DFT results

Within r²SCAN+rVV10, ClGaO [#29] is found to have an energy gain upon hole self-trapping of 0.70 eV and a self-trapped hole (STH) level above Ev of 1.99 eV. Within r²SCAN, Pt₂Si₂Yb [#139] is found to have a net magnetization of 0.00 μ_B/atom. The (001) surface of La2CdSe4 [I-42d] was studied in r²SCAN+rVV10 (remark: perhaps lowered by a distortion), where its surface energy equals 0.67 J/m2. A hydrogen interstitial (Hᵢ) in rocksalt NTm was studied in r²SCAN (remark: 4f moments left out), where its binding energy of a single interstitial H atom equals -1.17 eV, its V(host + one H atom) − V(host) equals 1.9 Å^3 and its change in total magnetization of the cell upon insertion of one H atom equals 0.00 μB. Within VASP (PBE, one k-point), the Te–Sn pair in 15-µm-thick silicon with a doping concentration of 5×10¹⁴ cm⁻³ is found to have a decimal logarithm of the dark-current density Jd of -15.1 A/cm². Within r²SCAN+rVV10, Rb3ScAs2 [Ibam] is found to have a V/N of 36.3 Å^3/atom. The (0001) facet of In₄Rh₄Sc [#166] was studied in RPBE, where its H adsorption energy (RPBE) equals -0.19 eV, its RPBE Ead(CH₃) equals 0.94 eV and its RPBE-calculated ΔE_ads(H) − ΔE_ads(CH₃) equals -1.13 eV. BAs:Be ([Be] = 10^19.7 cm⁻³, growth temperature 900 °C, anion share 0.5) was studied in VASP (PBEsol with hybrid band edges), where its log₁₀ of the hole density in cm⁻³ equals 19.70, its acceptor energy level equals 0.0474 eV and its dopant supersaturation equals 0.232 eV. Within an optimally tuned hybrid (PBE-based), Ruddlesden-Popper O₄Sr₂Ti is found to have a tuned short-range Fock exchange fraction α of 23.2 % and a spread of the WF selected for tuning of 1.32 Å². Within r²SCAN+rVV10, Br₂OTe [#11] is found to have a V/N of 25.6 Å^3/atom. Within r²SCAN, the (110) facet of Heusler AlNi₂Ta (no spin) is found to have an E_vac − EF of 4.48 eV. Within r²SCAN, Al₈Mn₄Sc [#139] is found to have a ρ_calc of 4.10 g cm⁻³, an energy above the convex hull of competing phases of 17 meV/atom, a cohesive energy per atom of 3.86 eV/atom and a DOS at EF of 0.28 per eV per atom. Pd₂PtRb₂ [#164] was studied in r²SCAN, where its net magnetization equals 0.00 μ_B/atom. The (100) facet of Cr₄Ge₃V [#140] was studied in learned potential, on a structure that it relaxed and DFT didn't, where its E_ads(H) from an ML potential on its own relaxed geometry without DFT relaxation equals -0.25 eV, its E_ads(N) from an ML potential on its own relaxed geometry without DFT relaxation equals 0.53 eV and its adsorption energy of H relative to that of N from a machine-learned potential, on a structure relaxed with that potential rather than DFT equals -0.78 eV. α-AgAlO₂ was studied in r²SCAN, with faces that PET-OMat relaxed and DFT didn't, where its formation energy ΔEf of a 5 nm nanocrystal, based on slabs optimized with a machine-learning force field alone equals -2.097 eV/atom. Within HSE (33% exact exchange) defect and phase energies in mass action, ZnSe:Li ([Li] = 10^19 cm⁻³, growth temperature 1000 °C, anion share 1) is found to have a dopant supersaturation of -0.294 eV. CsN₅TiZr₃ [#160] was studied in r²SCAN+rVV10, where its calculated bandgap energy equals 0.00 eV. BLi [#166] was studied in r²SCAN+rVV10, where its ρ_calc equals 1.31 g cm⁻³, its energy above the convex hull of competing phases equals 24 meV/atom, its cohesive energy per atom equals 4.13 eV/atom and its DOS at EF equals 0.16 per eV per atom. Si: silicon with 4 C added, structure becced was studied in our DFT code (PBEsol), where its E − E_start equals 1.05 eV. rhombohedral CaO₄U (no spin) was studied in r²SCAN, where its heat of formation equals -3.48 eV/atom. Experimentally, CaO4U (R-3m) has a formation enthalpy of -1998.3 kJ/mol, or -3.4518 eV/atom (298 K). BaISn [#164] was studied in vdW-DF-cx, where its ρ_calc equals 5.11 g cm⁻³, its energy above the convex hull of competing phases equals 82 meV/atom and its DOS at EF equals 0.04 per eV per atom. 0.95-micron-thick InP with 1E15/cm³ doping was studied in diode avalanche simulation with ionisation coefficients from HSE06-matched PBE bands and PBE phonons, where its breakdown voltage equals 44.5 V. Within PBE, Au₆CsCu₄ [#162] is found to have a ρ_calc of 10.60 g cm⁻³, a cohesive energy per atom of 2.96 eV/atom and a DOS at EF of 0.32 per eV per atom. Within PBE bands corrected to HSE06 with PBE electron-phonon scattering, in energy-diffusion and device equations, 32 µm of 3C-GaN, doped to 2e15 cm⁻³ is found to have a breakdown voltage of 2800 V.